Calculated properties

transition-state theory on r2SCAN+rVV10 run on Cl-passivated Si(100)-2×1 with each dimer atom bonded to one Cl, reaction MoCl5 → MoCl4* + Cl* (opening one of the surface's Si-Si bonds), 10 Pa gas pressure, 1.18 nm² cell (remark: this method missed its lab check on sticking probabilities; a spin crossing wasn't calculated; an upper limit; the path runs on past a lower product; the product can fall back, so it assumes a further step that takes 1 s; with estimated vibrations) finished: log10 of the net rate per site in s⁻¹, ignoring competing reactions (150 °C) = -23.8, log10 of the net rate per site in s⁻¹, ignoring competing reactions (250 °C) = -21.7, log10 of the net rate per site in s⁻¹, ignoring competing reactions (350 °C) = -20.3, log10 of the net rate per site in s⁻¹, ignoring competing reactions (450 °C) = -19.2
transition-state theory on optB88-vdW//r2SCAN+rVV10 run on non-crystalline SiO2 with 4.1 surface OH groups per square nanometer, reaction C4H11O2Si* + H2O → C4H12O3Si + H* at a full inhibitor layer of butyltrihydroxysilane (bound by Si(nBu)(OH)3 + H* → SiC4H11O2* + H2O; 2.8 per nm²), 10 Pa gas pressure, 1.45 nm² cell (remark: r2SCAN+rVV10 missed its lab check on layers' densities and losses; one patch of a glass that a learned potential made; the slab has a lower form) finished: log10 of the net rate per site in s⁻¹, ignoring competing reactions (150 °C) = -10.7, log10 of the net rate per site in s⁻¹, ignoring competing reactions (250 °C) = -8.7, log10 of the net rate per site in s⁻¹, ignoring competing reactions (350 °C) = -7.3, log10 of the net rate per site in s⁻¹, ignoring competing reactions (450 °C) = -6.3
transition-state theory on r2SCAN+rVV10 run on clean a-HfO2 surface, reaction C4H9S* → C4H8 + S* + H* at a full inhibitor layer of butanethiol (bound by BuSH → C4H9S* + H*; 0.8 per nm²), in-plane cell area 1.19 nm² (remark: this method missed its lab check on layers' densities and losses; one patch of a glass that a learned potential made) finished: log10 of the net rate per site in s⁻¹, ignoring competing reactions (150 °C) = -14.0, log10 of the net rate per site in s⁻¹, ignoring competing reactions (250 °C) = -8.8, log10 of the net rate per site in s⁻¹, ignoring competing reactions (350 °C) = -5.2, log10 of the net rate per site in s⁻¹, ignoring competing reactions (450 °C) = -2.6
transition-state theory on r2SCAN+rVV10 run on Si0.5Ge0.5(100) with OH on each dimer's Si and H on its Ge, on alternate sides of the row, reaction Ru(tmm)(CO)3 → Ru(tmm)(CO)2* + CO (Ru(tmm)(CO)3 = tricarbonyl(trimethylenemethane)ruthenium) at a full inhibitor layer of (dimethylamino)trimethylsilane (bound by SiMe3(NMe2) + H* → SiC3H9* + C2H7N; 3.3 per nm²), less one molecule per cell,, 10 Pa gas pressure, 1.22 nm² cell (remark: not checked against measurements; a spectator ligand has slipped on or left its metal; from a constrained structure, not a true saddle; one random arrangement of the alloy; the constraint may raise the top; the true top may be higher; with estimated vibrations) finished: log10 of the net rate per site in s⁻¹, ignoring competing reactions (150 °C) = -19.9, log10 of the net rate per site in s⁻¹, ignoring competing reactions (250 °C) = -16.4, log10 of the net rate per site in s⁻¹, ignoring competing reactions (350 °C) = -14.0
transition-state theory on HSE06-D3(BJ)//r2SCAN+rVV10 run on non-crystalline Ta2O5 with 4.7 surface OH groups per square nanometer, reaction MoCl5 → MoCl4* + Cl* at a full inhibitor layer of acetylacetone (enol) (bound by Hacac + OH* → C5H7O2* + H2O; 3.1 per nm²), less one molecule per cell,, 10 Pa gas pressure, 1.27 nm² cell (remark: not checked against measurements; a product has no bond to the surface, and might desorb; from a constrained structure, not a true saddle; one patch of a glass that a learned potential made; other bonds change too; the product can fall back, so it assumes a further step that takes 1 s; the reference layer relaxed to a lower form; the slab has a lower form; with estimated vibrations) finished: log10 of the net rate per site in s⁻¹, ignoring competing reactions (550 °C) = 0.5
transition-state theory on rev-vdW-DF2//r2SCAN+rVV10 run on W (110), bare, reaction Hf(OtBu)4 → Hf(OtBu)3* + OtBu* (Hf(OtBu)4 = tetrakis(tert-butoxo)hafnium) at a full inhibitor layer of butanethiol (bound by BuSH → C4H9S* + ½ H2; 6.1 per nm²), less one molecule per cell,, 10 Pa gas pressure, 1.48 nm² cell (remark: not checked against measurements; a surface atom is drawn up, over an unknown barrier; from a constrained structure, not a true saddle; the final products' energy is unknown; the reference layer relaxed to a lower form; with estimated vibrations) finished: log10 of the net rate per site in s⁻¹, ignoring competing reactions (150 °C) = -79.0, log10 of the net rate per site in s⁻¹, ignoring competing reactions (250 °C) = -65.3, log10 of the net rate per site in s⁻¹, ignoring competing reactions (350 °C) = -55.9
transition-state theory on optB88-vdW//r2SCAN+rVV10 run on Co (0001), bare, reaction CoCp(CO)2 → Co(CO)2* + C5H5* (CoCp(CO)2 = dicarbonyl(cyclopentadienyl)cobalt) at a full inhibitor layer of butanethiol (bound by BuSH → C4H9S* + ½ H2; 6.1 per nm²), 10 Pa gas pressure, 1.47 nm² cell (remark: not checked against measurements; from a constrained structure, not a true saddle; the final products' energy is unknown; the inhibitors move aside, over an unknown barrier; the top may be a constrained point on the way into the layer; with estimated vibrations) finished: log10 of the net rate per site in s⁻¹, ignoring competing reactions (150 °C) = -46.0, log10 of the net rate per site in s⁻¹, ignoring competing reactions (250 °C) = -37.4, log10 of the net rate per site in s⁻¹, ignoring competing reactions (350 °C) = -31.6
transition-state theory on r2SCAN+rVV10 run on Ir (111), bare, reaction HfCp(NMe2)3 → Hf(C5H5)(NMe2)2* + NMe2* (HfCp(NMe2)3 = (cyclopentadienyl)tris(dimethylamido)hafnium), 10 Pa gas pressure, 1.02 nm² cell (remark: this method missed its lab check on sticking probabilities; a higher saddle may lie on the way; crowded by its periodic images; no saddle was found; the adsorbed molecule has a nearly broken bond; the path is probably at a poor site; the product can fall back, so it assumes a further step that takes 1 s) finished: log10 of the net rate per site in s⁻¹, ignoring competing reactions (150 °C) = -5.1, log10 of the net rate per site in s⁻¹, ignoring competing reactions (250 °C) = -4.4, log10 of the net rate per site in s⁻¹, ignoring competing reactions (350 °C) = -3.9, log10 of the net rate per site in s⁻¹, ignoring competing reactions (450 °C) = -3.6
transition-state theory on rev-vdW-DF2//r2SCAN+rVV10 run on bare Cu(111), reaction [C4H10O3Si]* + Ru(tmm)(CO)3 → [C4H10O3Si]Ru(tmm)(CO)2* + CO (Ru(tmm)(CO)3 = tricarbonyl(trimethylenemethane)ruthenium) at a full inhibitor layer of butyltrihydroxysilane (bound by Si(nBu)(OH)3 → SiC4H11O3* + ½ H2; 5.4 per nm²), less one molecule per cell,, 1.48 nm² cell, gas at 10 Pa (remark: not checked against measurements; a lower path may exist; from a constrained structure, not a true saddle; the final products' energy is unknown; the reference layer relaxed to a lower form; with estimated vibrations) finished: log10 of the net rate per site in s⁻¹, ignoring competing reactions (150 °C) = -45.8, log10 of the net rate per site in s⁻¹, ignoring competing reactions (250 °C) = -37.3, log10 of the net rate per site in s⁻¹, ignoring competing reactions (350 °C) = -31.4
transition-state theory on optB88-vdW//r2SCAN+rVV10 run on non-crystalline Al2O3 with 7.2 surface OH groups per square nanometer, reaction O-H* + SiCl4 → O-SiCl3* + HCl, 10 Pa gas pressure, 1.11 nm² cell (remark: r2SCAN+rVV10 missed its lab check on sticking probabilities; a lower path may exist; an adduct forms first, over the path's highest saddle; includes a surface proton's move; one patch of a glass that a learned potential made; other bonds change too; the slab has a lower form) finished: log10 of the net rate per site in s⁻¹, ignoring competing reactions (150 °C) = 4.2, log10 of the net rate per site in s⁻¹, ignoring competing reactions (250 °C) = 3.9, log10 of the net rate per site in s⁻¹, ignoring competing reactions (350 °C) = 3.4, log10 of the net rate per site in s⁻¹, ignoring competing reactions (450 °C) = 2.9
transition-state theory on rev-vdW-DF2//r2SCAN+rVV10 run on clean TiN(100) surface, reaction Ru(chd)(CO)3 → Ru(chd)(CO)2* + CO* (Ru(chd)(CO)3 = tricarbonyl(1,3-cyclohexadiene)ruthenium) at a full inhibitor layer of 3-hexyne (bound by hexyne → C6H9* + ½ H2; 2.8 per nm²), 10 Pa gas pressure, 1.78 nm² cell (remark: not checked against measurements; from a constrained structure, not a true saddle; the product can fall back, so it assumes a further step that takes 1 s; with estimated vibrations) finished: log10 of the net rate per site in s⁻¹, ignoring competing reactions (150 °C) = -25.0, log10 of the net rate per site in s⁻¹, ignoring competing reactions (250 °C) = -23.1, log10 of the net rate per site in s⁻¹, ignoring competing reactions (350 °C) = -21.9
transition-state theory on optB88-vdW//r2SCAN+rVV10 run on Mo (110), bare, reaction C2H5* → C2H4 + H* at a full inhibitor layer of iodoethane (bound by EtI → C2H5* + I*; 2.6 per nm²), in-plane cell area 1.54 nm² (remark: r2SCAN+rVV10 missed its lab check on layers' densities and losses; the loss may only thin the layer) finished: log10 of the net rate per site in s⁻¹, ignoring competing reactions (150 °C) = 5.8, log10 of the net rate per site in s⁻¹, ignoring competing reactions (250 °C) = 7.9, log10 of the net rate per site in s⁻¹, ignoring competing reactions (350 °C) = 9.3, log10 of the net rate per site in s⁻¹, ignoring competing reactions (450 °C) = 10.3
transition-state theory on rev-vdW-DF2//r2SCAN+rVV10 run on amorphous Si3N4 with 4.3 NH2 and 4.3 NH per nm², reaction N-H* + Ru(EtCp)(NC4H4) → N-Ru(NC4H4)* + EtCpH (Ru(EtCp)(NC4H4) = (ethylcyclopentadienyl)(pyrrolyl)ruthenium), 1.16 nm² cell, gas at 10 Pa (remark: this method missed its lab check on sticking probabilities; a structure isn't fully relaxed; its edge-sharing tetrahedra may be unusually reactive; one patch of a glass that a learned potential made; the product can fall back, so it assumes a further step that takes 1 s; the slab has a lower form) finished: log10 of the net rate per site in s⁻¹, ignoring competing reactions (350 °C) = -18.7, log10 of the net rate per site in s⁻¹, ignoring competing reactions (450 °C) = -15.6
transition-state theory on rev-vdW-DF2//r2SCAN+rVV10 run on OH-terminated 4H-SiC(0001) (one OH per surface Si atom), reaction O-H* + Mo(PhEt)2 → O-Mo(PhEt)(PhEt·H)* (Mo(PhEt)2 = bis(ethylbenzene)molybdenum), 10 Pa gas pressure, 0.98 nm² cell (remark: this method missed its lab check on sticking probabilities; a lower path may exist; an electron probably moves on adsorption; crowded by its periodic images; on the hexagonally stacked one of this polytype's two terraces; the path runs on past a lower product; the product can fall back, so it assumes a further step that takes 1 s; with estimated vibrations) finished: log10 of the net rate per site in s⁻¹, ignoring competing reactions (150 °C) = -30.8, log10 of the net rate per site in s⁻¹, ignoring competing reactions (250 °C) = -27.6, log10 of the net rate per site in s⁻¹, ignoring competing reactions (350 °C) = -25.4, log10 of the net rate per site in s⁻¹, ignoring competing reactions (450 °C) = -23.8
transition-state theory on rev-vdW-DF2//r2SCAN+rVV10 run on Ru (0001), bare, reaction C8H17S* → C8H17* + S* at a full inhibitor layer of 1-octanethiol (bound by OctSH → C8H17S* + ½ H2; 5.7 per nm²), in-plane cell area 1.57 nm² (remark: r2SCAN+rVV10 missed its lab check on layers' densities and losses; the loss may only thin the layer; the product can fall back, so it assumes a further step that takes 1 s; the products may lie far above their lowest places; with estimated vibrations) finished: log10 of the net rate per site in s⁻¹, ignoring competing reactions (150 °C) = -4.3, log10 of the net rate per site in s⁻¹, ignoring competing reactions (250 °C) = -3.5, log10 of the net rate per site in s⁻¹, ignoring competing reactions (350 °C) = -3.0, log10 of the net rate per site in s⁻¹, ignoring competing reactions (450 °C) = -2.6
transition-state theory on optB88-vdW//r2SCAN+rVV10 run on Rh (111), bare, reaction [C4H9S]* + Ru(EtCp)2 → EtCp* + [C4H9S]Ru(EtCp) (Ru(EtCp)2 = bis(ethylcyclopentadienyl)ruthenium) at a full inhibitor layer of butanethiol (bound by BuSH → C4H9S* + ½ H2; 7.0 per nm²), less one molecule per cell,, 10 Pa gas pressure, 0.99 nm² cell (remark: not checked against measurements; an inhibitor lifts off the surface, over an unknown barrier; from a constrained structure, not a true saddle; its electronic state is in doubt; r2SCAN+rVV10's magnetism here may be an artefact; the final products' energy is unknown; the reference layer relaxed to a lower form; with estimated vibrations) finished: log10 of the net rate per site in s⁻¹, ignoring competing reactions (150 °C) = -75.4, log10 of the net rate per site in s⁻¹, ignoring competing reactions (250 °C) = -61.3, log10 of the net rate per site in s⁻¹, ignoring competing reactions (350 °C) = -51.6
transition-state theory on HSE06-D3(BJ)//r2SCAN+rVV10 run on amorphous MoO3 with 4.1 OH per nm² (a model of molybdenum's native oxide), reaction C4H10O3P* + H2 → BuPO3H2 + H* at a full inhibitor layer of butylphosphonic acid (bound by BuPO3H2 + OH* → PC4H10O3* + H2O; 3.4 per nm²), 1.46 nm² cell, gas at 10 Pa (remark: r2SCAN+rVV10 missed its lab check on layers' densities and losses; an upper limit; from a constrained structure, not a true saddle; one patch of a glass that a learned potential made; the reference surface relaxed to a lower form; with estimated vibrations) finished: log10 of the net rate per site in s⁻¹, ignoring competing reactions (150 °C) = -11.9, log10 of the net rate per site in s⁻¹, ignoring competing reactions (250 °C) = -8.6, log10 of the net rate per site in s⁻¹, ignoring competing reactions (350 °C) = -6.6, log10 of the net rate per site in s⁻¹, ignoring competing reactions (450 °C) = -5.1
transition-state theory on rev-vdW-DF2//r2SCAN+rVV10 run on bare NiSi(010) surface, indexed in Pnma with b as the shortest axis, reaction Ru(EtCp)2 → C14H17Ru* + H* (by C-H scission; Ru(EtCp)2 = bis(ethylcyclopentadienyl)ruthenium) at a full inhibitor layer of butanethiol (bound by BuSH → C4H9S* + H*; 4.4 per nm²), 10 Pa gas pressure, 1.13 nm² cell (remark: not checked against measurements; a surface atom is drawn up, over an unknown barrier; from a constrained structure, not a true saddle; the final products' energy is unknown; the slab has a lower form; with estimated vibrations) finished: log10 of the net rate per site in s⁻¹, ignoring competing reactions (150 °C) = -42.2, log10 of the net rate per site in s⁻¹, ignoring competing reactions (250 °C) = -34.4, log10 of the net rate per site in s⁻¹, ignoring competing reactions (350 °C) = -29.1
transition-state theory on rev-vdW-DF2//r2SCAN+rVV10 run on clean NiAl(110) surface, reaction [C4H9S]* + MoCl5 → Cl* + [C4H9S]MoCl4 at a full inhibitor layer of butanethiol (bound by BuSH → C4H9S* + ½ H2; 6.5 per nm²), less one molecule per cell,, 10 Pa gas pressure, 0.92 nm² cell (remark: not checked against measurements; a lower path may exist; each molecule is taken to wait as the bound ion; from a constrained structure, not a true saddle; the adsorbed precursor is ionized, so this holds only at about one per cell; the reference layer relaxed to a lower form; the top may be a constrained point on the way into the layer; with estimated vibrations) finished: log10 of the net rate per site in s⁻¹, ignoring competing reactions (250 °C) = -7.3, log10 of the net rate per site in s⁻¹, ignoring competing reactions (400 °C) = -5.9, log10 of the net rate per site in s⁻¹, ignoring competing reactions (550 °C) = -4.9
transition-state theory on optB88-vdW//r2SCAN+rVV10 run on a-WO3 (4.1 OH nm⁻²), modelling the native oxide of tungsten, bearing the surface product of O-H* + MoO2Br2 → O-MoO2Br* + HBr, reaction MoO2Br* + H2 → (MoO2Br·H2)* (with its H-H bond parted), 10 Pa gas pressure, 1.46 nm² cell (remark: not checked against measurements; a spin crossing wasn't calculated; one patch of a glass that a learned potential made; the path was followed in a higher electronic state; the product can fall back, so it assumes a further step that takes 1 s; with estimated vibrations) finished: log10 of the net rate per site in s⁻¹, ignoring competing reactions (150 °C) = -18.1, log10 of the net rate per site in s⁻¹, ignoring competing reactions (250 °C) = -14.1, log10 of the net rate per site in s⁻¹, ignoring competing reactions (350 °C) = -12.4, log10 of the net rate per site in s⁻¹, ignoring competing reactions (450 °C) = -12.2
transition-state theory on ωB97M-V//r2SCAN+rVV10 run on H-passivated Ge(100)-2×1 with each dimer atom bonded to one H, reaction Ge-H* + Hf(NMe2)4 → Ge-NMe2* + HfH(NMe2)3 (Hf(NMe2)4 = tetrakis(dimethylamido)hafnium), 10 Pa gas pressure, 1.28 nm² cell (remark: r2SCAN+rVV10 missed its lab check on sticking probabilities; a lower path may exist; with estimated vibrations) finished: log10 of the net rate per site in s⁻¹, ignoring competing reactions (150 °C) = -6.2, log10 of the net rate per site in s⁻¹, ignoring competing reactions (250 °C) = -5.0, log10 of the net rate per site in s⁻¹, ignoring competing reactions (350 °C) = -4.5, log10 of the net rate per site in s⁻¹, ignoring competing reactions (450 °C) = -4.1
transition-state theory on optB88-vdW//r2SCAN+rVV10 run on model Ru native oxide: disordered RuO2 overlayer on Ru(0001), 3.8 OH per nm², reaction [C2H3O2]* + Ru(EtCp)2 → EtCp* + [C2H3O2]Ru(EtCp)* (Ru(EtCp)2 = bis(ethylcyclopentadienyl)ruthenium) at a full inhibitor layer of acetic acid (bound by AcOH + OH* → C2H3O2* + H2O; 3.8 per nm²), less one molecule per cell,, 10 Pa gas pressure, 1.57 nm² cell (remark: not checked against measurements; a product has no bond to the surface, and might desorb; from a constrained structure, not a true saddle; its electronic state is in doubt; one patch of a glass that a learned potential made; the product can fall back, so it assumes a further step that takes 1 s; the reference layer relaxed to a lower form; with estimated vibrations) finished: log10 of the net rate per site in s⁻¹, ignoring competing reactions (150 °C) = -30.1, log10 of the net rate per site in s⁻¹, ignoring competing reactions (250 °C) = -27.1, log10 of the net rate per site in s⁻¹, ignoring competing reactions (350 °C) = -25.1
transition-state theory on HSE06-D3(BJ)//r2SCAN+rVV10 run on hydroxylated monoclinic ZrO2(-111), with 4.5 bridging OH per nm², carrying the product of O-H* + MoO2(acac)2 → O-MoO2(acac)* + Hacac, reaction MoO2(acac)* + H2 → (MoO2(acac)·H2)* (with its H-H bond parted), 1.33 nm² cell, gas at 10 Pa (remark: not checked against measurements; a lower path may exist; its electronic state is in doubt; the product can fall back, so it assumes a further step that takes 1 s; with estimated vibrations) finished: log10 of the net rate per site in s⁻¹, ignoring competing reactions (150 °C) = -14.0, log10 of the net rate per site in s⁻¹, ignoring competing reactions (250 °C) = -10.8, log10 of the net rate per site in s⁻¹, ignoring competing reactions (350 °C) = -8.7, log10 of the net rate per site in s⁻¹, ignoring competing reactions (450 °C) = -8.5
transition-state theory on optB88-vdW//r2SCAN+rVV10 run on clean C54-TiSi2(001) surface, reaction C5H4N* + H2 → pyridine + H* at a full inhibitor layer of pyridine (bound by pyridine → C5H4N* + H*; 3.8 per nm²), 10 Pa gas pressure, 1.57 nm² cell (remark: r2SCAN+rVV10 missed its lab check on layers' densities and losses; a higher saddle may lie on the way; may be too slow, as its settled product isn't used; other bonds change too; the loss may only thin the layer; the slab has a lower form) finished: log10 of the net rate per site in s⁻¹, ignoring competing reactions (150 °C) = -15.8, log10 of the net rate per site in s⁻¹, ignoring competing reactions (250 °C) = -11.4, log10 of the net rate per site in s⁻¹, ignoring competing reactions (350 °C) = -8.5, log10 of the net rate per site in s⁻¹, ignoring competing reactions (450 °C) = -6.7